Task: estimate the r2SCAN meta-GGA result for Y(Zr)–Y(Zr) in ordered Hf0.5Zr0.5O2 [Pc] (polar orthorhombic phase, alternating Hf/Zr (001) layers, charge state 0) (remark: such values missed their lab check).
Answer: O 1s XPS binding energy shift from the pristine host (initial-state approximation, one atom 1.1 Å away from the defect center) -0.88 eV, O 1s XPS binding energy shift from the pristine host (initial-state approximation, one atom 1.9 Å away from the defect center) 0.12 eV, O 1s XPS binding energy shift from the pristine host (initial-state approximation, one atom 2.4 Å away from the defect center) -0.46 eV, oxygen 1s initial-state core-level shift (CLS) in binding energy with respect to the pristine crystal, for the one atom with the lower value among 2 inequivalent types 2.8 Å from the center of the defect -0.31 eV, initial-state O 1s core-level binding energy shift relative to the pristine crystal for an atom 2.8 Å from the defect center (higher value of 2 inequivalent site types at that distance) -0.20 eV and O 1s XPS binding energy shift from the pristine host (initial-state approximation, one atom 3.0 Å away from the defect center) 2.95 eV

Task: estimate the rev-vdW-DF2//r2SCAN+rVV10 result for the reaction Si-H* + SiH3(NiPr2) → Si-SiH3* + HNiPr2 (ligand exchange on a hydrogen-ended surface) on Si(110), with one H on each top Si atom (surface cell area 1.25 nm²) (remark: not checked against measurements).
Answer: activation barrier from the adsorbed state 1.06 eV, apparent activation energy (TS relative to the separated reactants) 0.62 eV, reverse barrier height with respect to the products in their adsorbed state 0.88 eV and effective energy barrier including the desorption step (largest climb from any state to any later state) 1.06 eV

Task: estimate the HSE06-D3(BJ)//r2SCAN+rVV10 result for the reaction Ga(CH3)3(g) + H* → Ga(CH3)2* + CH4(g) (exchange with a surface group; the molecule's C atom bonds to the surface group's H atom, and the rest of the molecule stays on the surface) at a surface N adatom on H-covered GaN(0001) surface with (2×2) periodicity and N adatoms (surface cell area 1.05 nm²) (remark: not checked against measurements; a lower path may exist).
Answer: activation barrier from the adsorbed state 1.19 eV and effective energy barrier including the desorption step (largest climb from any state to any later state) 1.19 eV

Q: What does DD-RSH-CAM give for a Cd(Al) center in ordered In0.75Al0.25As [P-43m] (alloy with an ordered atomic arrangement)?
A: The shortest Cd–As separation, defect charge -1 is 2.63 Å and the magnitude of the Cd displacement from its lattice site for defect charge -1 is 0.01 Å.

Task: estimate the PBEsol ΔSCF on r2SCAN+rVV10 geometries result for a C atom (in C2H6Ga; bonded to 3 H and Ga; C-Ga 1.95 Å) of the adsorbed product of the step O-H* + GaMe3 → O-GaMe2* + CH4 on hydroxylated (111)-oriented slab of bixbyite In2O3 with 3.4 bridged OH groups per nm² (surface concentration Γ = 0.56 nm⁻²) (remark: its lab check passed, but had no case like this; the product may have lower forms).
Answer: binding energy E_b of the carbon 1s level with respect to the vacuum level of the surface without adsorbates (calibrated to one measured line) 287.80 eV

Q: What does r2SCAN-D4//ωB97X-D3(BJ) give for the NbCl5⁺ + C2H4 + 2e⁻ channel in electron ionization of gas-phase NbCl5(C2H4) (remark: not checked against measurements)?
A: The thermodynamic threshold (T = 0 K) is 10.23 eV.

Task: estimate the HSE06 hybrid DFT result for an O atom (bonded to 2 Si at 1.72 to 1.77 Å and 1 Hf at 2.49 Å; 2.3 Å from the defect's centre; 0.6 Å into the amorphous HfO2 from the interface) at an O vacancy (charge 0; 1.0 Å into the amorphous HfO2 from the interface) in a stack of HfO2 on (001)-oriented Si (remark: one small model of the interface).
Answer: O IAO charge (ground state) -0.85 e

Q: What does PBEsol with a finer k-mesh on r2SCAN+rVV10 geometries give for a shorted capacitor of tetragonal (P4mm) PbTiO3 (001) between Rh(001) electrodes (16 cation planes thick, ending in TiO2 below and PbO above, fcc Rh strained to fit the film, abrupt single-domain model) (remark: not checked against measurements)?
A: The energy difference between polarization states (up minus down) is -0.72 J/m^2.

Task: estimate the rev-vdW-DF2 result for the reaction SiBr* → Br* + Si* on Si-terminated ZrSi2(021) (axes c < a < b).
Answer: length of the breaking Si-Br bond in the transition state 2.69 Å, ν‡ (magnitude of the imaginary frequency, fixed slab) 42 1/cm, net Bader charge of the adsorbate at the transition state -0.38 e and ZPE correction to the forward barrier -0.02 eV

Q: What does binary-encounter-Bethe (BEB) theory on G0W0 levels//ωB97X-D3(BJ) give for gaseous Te(OH)(OiPr) (name: hydroxo(isopropoxo)tellurium) (remark: not checked against measurements)?
A: The total electron-impact ionization cross section at 10 eV is 0.520 Å², the total electron-impact ionization cross section at 12 eV is 1.25 Å², the total electron-impact ionization cross section at 15 eV is 3.08 Å², the total electron-impact ionization cross section at 20 eV is 6.90 Å², the total electron-impact ionization cross section at 30 eV is 12.3 Å² and the total electron-impact ionization cross section at 50 eV is 16.7 Å².

Q: What does transition-state theory with Eckart tunneling on PW6B95-D3(BJ)//ωB97X-D3(BJ) give for the gas-phase reaction TiCl4 + CH3CH2OH → Ti(CH3CH2O)Cl3 + HCl (remark: the same calculation in ωB97M-V missed its lab check on rates)?
A: The base-10 logarithm of the limiting high-pressure rate constant k_∞ in cm³ molecule⁻¹ s⁻¹ at 100 °C is -16.7, the base-10 logarithm of the limiting high-pressure rate constant k_∞ in cm³ molecule⁻¹ s⁻¹ at 200 °C is -16.2, the base-10 logarithm of the limiting high-pressure rate constant k_∞ in cm³ molecule⁻¹ s⁻¹ at 300 °C is -15.9 and the base-10 logarithm of the limiting high-pressure rate constant k_∞ in cm³ molecule⁻¹ s⁻¹ at 400 °C is -15.6.

Q: What does PBEsol on r2SCAN+rVV10 geometries give for a T-phase (P42/nmc) ZrO2 (112) film with 8 layers of metal ions and vacuum on both sides (indices based on a 3.6 × 3.6 × 5.2 Å unit cell, F substituted for 3 O per 37 Å² on each face, 2 F per O removed) (remark: not checked against measurements; the bare film is only metastable; it may have no barrier to the lower form; only metastable)?
A: The reaction energy relative to the bare film per O replaced by 2 F, consuming HF and releasing H2O (negative if favorable) is -2.011 eV.

Q: What does HSE06 ΔSCF on r2SCAN geometries give for a Ga atom (with a share of the trapped electrons; neighbours O at 1.91, 1.92 and 1.99 Å; nearest metal Zn at 2.53 Å; 1.58 Å from the defect) at an O vacancy with one H 2.5 Å away (charge -1; as H on metal; the missing O was bonded to 1 Ga and 2 Zn; the metals nearest to the vacant site are Ga at 1.6 Å, Zn at 1.7 Å, Zn at 2.2 Å, Ga at 2.9 Å and Ga at 3.3 Å) in a-GaZnO (Ga:Zn = 1:1) (remark: not checked against measurements; a learned potential made the glass; metals trap two of the electrons; without the cell's charged background, about 0.2 eV higher per unit of positive charge)?
A: The Ga 2p core-level binding energy shift relative to the Ga average in the defect-free film is -0.42 eV.

Task: estimate the DD-RSH-CAM result for a Bi(Cd) center in ordered Mg0.75Cd0.25Te [P-43m] (alloy with an ordered atomic arrangement).
Answer: shortest Bi–Te separation, defect charge +2 2.95 Å, magnitude of the Bi displacement from its lattice site for defect charge +2 0.01 Å, shortest Bi–Te separation, defect charge +1 3.00 Å, magnitude of the Bi displacement from its lattice site for defect charge +1 0.01 Å, shortest Bi–Te separation, defect charge 0 3.00 Å and magnitude of the Bi displacement from its lattice site for defect charge 0 0.78 Å

Task: estimate the r2SCAN+rVV10 result for CF2 adsorbate on a substrate-free MoSe2 monolayer (molecularly adsorbed at 0.66 per nm²).
Answer: shortest adsorbate-surface C(ads)···Se(surf) contact (non-bonded) 3.02 Å and largest change in C-F bond length on adsorption 0.004 Å

Q: What does HSE06 hybrid DFT give for N_O with added H near the a-SiO2/a-InGaZnO4 interface (1.3 Å into the a-InGaZnO4 from interface 1) (remark: one site in one model; the passivant doesn't stay bonded at the defect; its depth differs with its charge)?
A: The net spin magnetic moment in charge state +1 is 1 μB and the maximum Hirshfeld spin moment on a single atom (N), charge state +1 is 0.81 μB.

Q: What does harmonic transition-state theory on RPBE//rev-vdW-DF2 give for the SiF4* → SiF3* + F* elementary reaction on Si-terminated Mo3Si ((110) facet) with an F precoverage of 14.8 per nm² (1.35 nm² surface supercell) (remark: the layer has a lower arrangement that the search missed; the barrier may be too high, as the path starts above the reactants' lowest state; the surface itself rearranges; counts from the reactant's rearranged layer; the top may be too high, as its layer is in a higher form than the reactant's; may include a further rebuilding of the surface)?
A: The log₁₀ of the reaction probability per gas-surface collision at 300 °C, without blocking by the layer is -36.4.

Q: What does PBE0-D3(BJ)/SMD//B3LYP-D4 give for the splitting of the silicon model compound SiF3-SiH2F at the Si-Si bond by the HF2⁻ anion in water (3 added explicit waters, c(etchant) = 1 mol/L, along the associative path) (remark: this method missed its lab check)?
A: The Gibbs energy of the third reaction intermediate (adduct) minus the summed Gibbs energies of the individual reactants at 25 °C is -15.6 kJ mol⁻¹, the Gibbs energy of the fourth transition state relative to the separated reactants (Si-Si breaks and H transfer, 25 °C) is 40.0 kJ/mol and the free energy of the product complex with respect to the isolated reactants at 25 °C is -147.5 kJ mol⁻¹.

Q: What does HSE06 hybrid DFT give for an N atom (bonded to 1 Al at 1.90 Å and 3 Ga at 1.94 to 1.97 Å; 3.2 Å from the defect's centre; 1.6 Å into the Al0.25Ga0.75N from the interface at the N face (000-1) of GaN) at an N vacancy (charge +1; 1.6 Å into the Al0.25Ga0.75N from the interface at the N face (000-1) of GaN) in a stack of pseudomorphic Al0.25Ga0.75N/GaN(0001) (remark: one small model of the interface; the alloy is an ordered stand-in)?
A: The N IAO charge (ground state) is -0.90 e.

Q: What does r2SCAN meta-GGA give for an O atom (bonded to 1 In and 2 Ga; 2.30 Å from the defect) at interstitial H (charge +1; as a hydroxyl; nearest metals Ga at 2.3 Å, Ga at 2.6 Å, In at 2.6 Å, In at 3.0 Å and Ga at 3.0 Å) in a-In–Ga–Zn–O with cation ratio In:Ga:Zn = 2:3:1 (remark: such values missed their lab check; a learned potential made the glass)?
A: The ¹⁷O NMR quadrupolar coupling parameter C_Q is 5.85 MHz and the quadrupolar asymmetry is 0.31.

Task: estimate the HSE06 hybrid DFT result for a Ge atom (bonded to 1 H at 1.51 Å and 3 O at 1.73 to 1.77 Å; 3.7 Å into the amorphous GeO2 from the interface) in a stack of GeO2 on (001)-oriented Ge (remark: one small model of the interface).
Answer: Ge IAO charge (ground state) 1.39 e

Q: What does DFT (PBEsol) give for diffusion of the pair of substitutional Al and a vacancy on Ta sites along the (11-21) twin boundary in WC-type TaN (remark: not checked against measurements; not relaxed in its magnetic state)?
A: The point-defect segregation energy from bulk TaN (negative if exothermic) is -2.16 eV.

Q: What does r2SCAN meta-GGA give for O(P)–N(P) in GaP (q = 0, point group Cs)?
A: The average O–Ga bond length (3 bonds of the defect O, 64-site supercell, single k-point) is 2.004 Å, the average N–Ga bond length (4 bonds of the defect N, 64-site supercell, single k-point) is 2.049 Å and the net integrated spin magnetization is 1 μB.

Task: estimate the rev-vdW-DF2 result for SiH2I on Co/Si-terminated CoSi(100) with 3.4 preadsorbed CH2CHCH2 per nm² (1.17 nm² surface supercell) (remark: the layer rearranges into a higher form than its reference, and a lower one may exist).
Answer: shortest Si-Co distance (adsorbate Si, surface Co) 2.19 Å, shortest bond from adsorbate Si to surface Si 2.63 Å, shortest H-Co distance (adsorbate H, surface Co) 1.55 Å, shortest I-Co distance (adsorbate I, surface Co) 2.71 Å, d_max(Si-H) within the adsorbate 1.79 Å and intra-adsorbate Si–I bond length 2.67 Å